Computed values

With hybrid DFT (HSE06), we obtain for a P interstitial in zinc-blende indium(III) phosphide (charge +2, spin 1/2, about C3v symmetry, nucleus: P with 4 In at 2.56 to 2.57 Å, 3.19 Å from the atom with the most spin) (remark: this charge is never the stable one; the isotropic part lacks core polarization) a ³¹P A-tensor principal component of least magnitude of 71.5 MHz, an intermediate-magnitude principal value of the ³¹P hyperfine tensor of 71.5 MHz and a strongest principal phosphorus-31 hyperfine coupling of 81.6 MHz.

With hybrid DFT (HSE06), we obtain for a vacant Ga site in zinc-blende gallium(III) phosphide [F-43m] (charge -1, spin 1, about C3v symmetry, nucleus: P with 4 Ga at 2.36 to 2.39 Å, 3.91 Å from the atom with the most spin, mean of 6 alike) (remark: the isotropic part lacks core polarization) a ³¹P A-tensor principal component of least magnitude of 7.34 MHz, an intermediate-magnitude principal value of the ³¹P hyperfine tensor of 7.67 MHz and a strongest principal phosphorus-31 hyperfine coupling of 31.5 MHz.

With hybrid DFT (HSE06), we obtain for P incorporated on the Si sublattice next to a vacant Si site in 4H-carborundum [P63mc] (4H polytype, charge -2, spin 1/2, on the hexagonal site of Si and the quasi-cubic site of Si, about C1 symmetry, nucleus: P with 4 C at 1.70 to 1.85 Å, part of the defect, 3.73 Å from the atom with the most spin) (remark: the isotropic part lacks core polarization) a ³¹P A-tensor principal component of least magnitude of -3.04 MHz, an intermediate-magnitude principal value of the ³¹P hyperfine tensor of -4.35 MHz and a strongest principal phosphorus-31 hyperfine coupling of -4.82 MHz.

Calculations on P incorporated on the O sublattice in α-aluminium oxide (charge 0, spin 1/2, about C2 symmetry, nucleus: P with 4 Al at 2.12 to 2.24 Å, part of the defect and with the most spin) with hybrid DFT (HSE06) (remark: the isotropic part lacks core polarization) yield a ³¹P A-tensor principal component of least magnitude of -167 MHz, an intermediate-magnitude principal value of the ³¹P hyperfine tensor of -169 MHz and a strongest principal phosphorus-31 hyperfine coupling of 640 MHz.